{"compound": "a-SiO2 with a surface OH coverage of 4.1 per nm²", "system": "reaction O-[C4H12NSi]* + MoO2Br2 → O-MoOBr2(O[C4H12NSi])* at a full inhibitor layer of bis(dimethylamino)dimethylsilane (bound by SiMe2(NMe2)2 + H* → SiC4H12N* + C2H7N; 2.1 per nm²), less one molecule per cell,, cell footprint 1.45 nm², gas pressure set to 10 Pa", "method": "transition-state theory on rev-vdW-DF2//r²SCAN+rVV10", "remark": "not checked against measurements; an unconfirmed saddle; one patch of a glass that a learned potential made; the product can fall back, so it assumes a further step that takes 1 s; the reference layer relaxed to a lower form; the slab has a lower form; with estimated vibrations", "log10 of the net rate per site in s⁻¹, ignoring competing reactions (250 °C)": -11.5, "log10 of the net rate per site in s⁻¹, ignoring competing reactions (400 °C)": -11.0, "log10 of the net rate per site in s⁻¹, ignoring competing reactions (550 °C)": -11.5}